Calculated properties

- H-terminated Si(100)-(2×1) with one H per dimer atom, reaction Si-H* + Si(nPr)Cl3 → Si-Si(nPr)Cl2* + HCl (ligand exchange on a hydrogen-ended surface), in-plane supercell area 1.18 nm²: transition-state theory on RPBE//r²SCAN+rVV10 (remark: not checked against measurements; another reaction may be faster) common logarithm of the barrier-crossing frequency per free site, in s⁻¹, from the gas at 1 Torr and 100 °C -37.0, common logarithm of the barrier-crossing frequency per free site, in s⁻¹, from the gas at 1 Torr and 200 °C -29.1, common logarithm of the barrier-crossing frequency per free site, in s⁻¹, from the gas at 1 Torr and 300 °C -24.0, common logarithm of the barrier-crossing frequency per free site, in s⁻¹, from the gas at 1 Torr and 400 °C -20.4
- α-quartz GeO2, Ga-on-Ge substitution (GaGe): HSE06 (remark: not checked against measurements) zero-phonon line (ZPL) for electron capture at q = 0 4.24 eV, lattice relaxation energy for electron capture by the 0 charge state 1.40 eV, ⟨ħω⟩ (e⁻ capture, initial q = 0) 59 meV, lower bound to the Huang-Rhys S factor for electron capture at a centre in charge state 0 23.6, classical barrier for nonradiative electron capture in the 0 charge state 1.45 eV, vertical emission energy for radiative electron capture by the 0 state 2.84 eV
- bare Ru(0001) surface, bis(ethylcyclopentadienyl)ruthenium adsorbed on a full inhibitor layer of methanesulfonic acid (bound by MeSO3H → CH3SO3* + ½ H2; 5.7 per nm²), less one molecule per cell,, in-plane cell area 1.57 nm²: transition-state theory on rev-vdW-DF2//r²SCAN+rVV10 (remark: not checked against measurements; with estimated vibrations) Arrhenius Ea for molecular desorption at 250 °C 0.60 eV, log10 of the rate constant for non-dissociative desorption in s⁻¹ at 150 °C 11.1, log10 of the rate constant for non-dissociative desorption in s⁻¹ at 250 °C 12.5
- gaseous MoF5, name: molybdenum pentafluoride: ωB97M-V without VV10//ωB97X-D3(BJ) dipole moment 0.71 D
- gaseous Ni(C2H4)(CO)3, name: tricarbonyl(ethylene)nickel: binary-encounter-Bethe (BEB) theory on Hartree-Fock orbitals with an ωB97M-V threshold (remark: not checked against measurements; its ionization threshold is unsure; Hartree-Fock's electronic state may differ from DFT's) total electron-impact ionization cross section Q_ion(50 eV) 12.7 Å², total electron-impact ionization cross section Q_ion(70 eV) 14.6 Å², total electron-impact ionization cross section Q_ion(100 eV) 15.2 Å², total electron-impact ionization cross section Q_ion(200 eV) 13.6 Å², total electron-impact ionization cross section Q_ion(500 eV) 8.88 Å², total electron-impact ionization cross section Q_ion(1000 eV) 5.65 Å²
- one Y atom on suspended single-layer 1H-MoS2 with two vertically aligned S vacancies, one per face, at the relaxed adatom position: r²SCAN+rVV10 net atomic charge of Y from Bader analysis 1.60 e, m_Hirshfeld(Y) 0.24 Bohr magnetons, M_tot 1 Bohr magnetons, minimum Y–Mo distance 2.88 Å, minimum Y–S distance 2.92 Å
- TiN (Fm-3m, cubic), Cl interstitial migration, at the energy minimum Cl displaces one N atom and sits on its lattice site: r²SCAN (remark: not checked against measurements; the small cell strains the interstitial, raising its energy; the small cell strains the saddle, raising its energy) migration barrier for 3D diffusion without ZPE correction 2.76 eV, zero-point-corrected energy barrier to three-dimensional migration 2.75 eV
- 3C-SiC (F-43m, cubic), complex of the C vacancy and an O-on-C substitution (VC–OC), 3C polytype, charge +1, spin 1/2, about Cs symmetry, nucleus: O with 3 Si at 1.84 to 1.85 Å, part of the defect, 3.72 Å from the atom with the most spin: HSE06 oxygen-17 hyperfine interaction tensor eigenvalue closest to zero 4.25 MHz, intermediate-magnitude principal value of the ¹⁷O hyperfine tensor 4.28 MHz, ¹⁷O principal hyperfine coupling constant (largest in magnitude) 5.02 MHz, core-polarization contribution to the ¹⁷O isotropic hyperfine coupling constant -0.27 MHz
- SiCl2 adsorbed on the Si-terminated NiSi2(111) surface: rev-vdW-DF2 shortest adsorbate-surface Si-Si bond length 2.44 Å, maximum Cl-Si bond length within the adsorbate 2.10 Å
- non-crystalline InGaZnO4 formed by cooling at 3 kelvin per picosecond, Zn atom (bonded to 4 O; 3.46 Å from the defect) at an O vacancy (charge +2; the missing O was bonded to 2 In and 1 Zn; nearest metals In at 2.2 Å, Zn at 2.5 Å, Ga at 2.9 Å, In at 3.4 Å and Zn at 3.5 Å): HSE06 on r²SCAN geometries (remark: such values missed their lab check; a learned potential made the glass) nuclear quadrupole coupling constant C_Q of ⁶⁷Zn -30.7 MHz
- cyclo[C(O)CH2CHCHCHCHCHCH]* + * → cyclo[C(O)CHCHCHCHCHCHCH]* + H* over Cu(111): r²SCAN+rVV10//rev-vdW-DF2 (remark: not checked against measurements) ΔE of reaction with adsorbates at infinite separation -0.01 eV
- amorphous Al2O3 with 7.2 OH/nm², reaction O-[C4H12NSi]* + Hf(NMe2)4 → O-Hf(NMe2)3* + [C4H12NSi]NMe2 (Hf(NMe2)4 = tetrakis(dimethylamido)hafnium) at a full inhibitor layer of bis(dimethylamino)dimethylsilane (bound by SiMe2(NMe2)2 + H* → SiC4H12N* + C2H7N; 1.8 per nm²), less one molecule per cell,, in-plane cell area 1.11 nm²: optB88-vdW//r²SCAN+rVV10 (remark: not checked against measurements; crowded by its periodic images; from a constrained structure, not a true saddle; one patch of a glass that a learned potential made; the slab has a lower form) activation energy from the adsorbed state 1.68 eV
- Si27C18O45H54 supercell representing low-k OSG (SiCOH) with 2 terminal methyls per 3 Si, one NO molecule: PBE0-D3(BJ) on r²SCAN+rVV10 geometries (remark: not checked against measurements; the glass is a bond-switching model; the search can miss sites where the gas takes an electron or reacts; in some cells one of the path's saddles is unconfirmed, so the barrier may be too low, or the top is approximate, as no saddle converged, or what the saddle joins is unconfirmed, or a structure isn't fully relaxed) diffusion energy barrier ΔE_diff (top of the easiest pathway through the glass, with the lowest-energy site as zero), median value for 5 cells 0.35 eV
- bare W(110) surface, reaction Mo(MeCp)(CO)2(NO) → Mo(MeCp)(CO)(NO)* + CO* (Mo(MeCp)(CO)2(NO) = dicarbonyl(methylcyclopentadienyl)(nitrosyl)molybdenum) at a full inhibitor layer of (dimethylamino)trimethylsilane (bound by SiMe3(NMe2) → SiC5H14N* + ½ H2; 2.0 per nm²), cell footprint 1.48 nm², gas pressure set to 10 Pa: transition-state theory on rev-vdW-DF2//r²SCAN+rVV10 (remark: not checked against measurements; from a constrained structure, not a true saddle; other bonds change too; the inhibitors move aside, over an unknown barrier; the top may be a constrained point on the way into the layer; with estimated vibrations) log10 of the reverse rate constant in s⁻¹ at 250 °C -54.8
- interstitial Cl in amorphous In-Ga-Zn oxide (In:Ga:Zn = 1:2:1), at a site where it rests at charge -1 as a chloride ion, with Cl bonded to Zn at 2.41 Å, Ga at 2.43 Å, Fermi level at the conduction band minimum, against ½Cl2: DD-PBE0 (remark: a learned potential made the glass; not checked against measurements; one site in one model; includes a lasting rearrangement of the glass) formation energy at charge -1 -1.16 eV
- the second intermediate in the aqueous cleavage of the Si-O bond of SiH2(OSiH3)-OSiH3 (a cluster model of hydrogen silsesquioxane) by water, 3 further explicit waters, in pure water, associative path; at this point: adduct: ωB97M-V/SMD//B3LYP-D4 Wiberg bond index (WBI) for the Si-O bond to the departing group 0.43, IAO charge on the central Si atom 1.35 e, q_IAO(leaving O) -0.97 e